With r²SCAN+rVV10, we obtain for H2Pb2O3 (space group P-3m1) a volume of 14 Å³/atom.